A Ge-on-In substitution (Ge_In) in InCu2TlCl6 [No. 148] (1 of 4 replaced) was studied in HSE06, where its calculated largest energy gap near the Fermi level equals 2.254 eV and its calculated gap between the highest occupied and lowest unoccupied levels equals 0.000 eV. Within BEEF-vdW, CoFe2B2 [No. 127] (remark: doubtful: it includes the strain energy of another functional's geometry) is found to have a formation enthalpy of -0.24 eV/atom. Within rVV10, a neutral Mn-on-Ti antisite defect (Mn_Ti) in MnTi2Te6 [No. 164] (36-atom host supercell, chemical potentials taken from the elemental phases) is found to have a formation enthalpy of 1.65 eV. Neutral O at an interstitial site (O_i) in AlIn4AgSe8 [No. 111] (28-atom supercell) was studied in PBEsol, where its calculated largest energy gap near the Fermi level equals 0.385 eV and its calculated gap between the highest occupied and lowest unoccupied levels equals 0.385 eV. the (100) Zn3Au2 surface [No. 43] (9.2-Å-thick slab) was studied in r²SCAN, where its average nearest-neighbor distance equals 2.614 Å, its z_max − z_min of the slab's atomic positions equals 7.325 Å and its minimum atomic pair distance r_min equals 2.566 Å. the (101) Co2RhSc3 surface [No. 123] (11.8-Å-thick slab) was studied in HSE06, where its net magnetization equals 0.20 μB per atom. Within PET-OMat-S (machine-learned potential), Ga6Al2PNAs6 [Amm2] is found to have an isotropic aggregate VP of 5.187 km/s, a transverse sound velocity vt of the polycrystalline aggregate of 3.009 km/s and an elastic-constant Debye temperature TD of 358.5 K. Cd6S2SeTe3 [No. 8] was studied in rSCAN (remark: doubtful: it includes the strain energy of another functional's geometry), where its formation enthalpy equals -0.64 eV/atom.